Simulation summary

monoclinic gallia, As replacing O (AsO), charge 0, spin 1/2, on the O site with 3 Ga at a mean 1.91 Å, about Cs symmetry, nucleus: Ga with 5 O at 1.94 to 2.17 Å and 1 As at 2.34 Å, 2.34 Å from the atom with the most spin, mean of 2 alike by PBEsol on HSE06 geometries (remark: this charge is never the stable one) → nuclear quadrupole coupling constant (NQCC) of gallium-69 -29.3 MHz, spin density integrated over the atom's Voronoi cell 0.026 electrons